r2SCAN+rVV10 gives CH<sub>2</sub> adsorbed on hydroxylated α-quartz SiO<sub>2</sub>(0001) with 9.7 geminal OH groups per nm² (undissociated, 0.70 molecules/nm²) (remark: at best metastable, as a reacted form is lower in r2SCAN+rVV10) a shortest interfacial C-Si bond, adsorbate C to substrate Si of 2.06 Å, a shortest interfacial C-O bond, adsorbate C to substrate O of 1.58 Å and a largest change in C-H bond length on adsorption of 0.009 Å.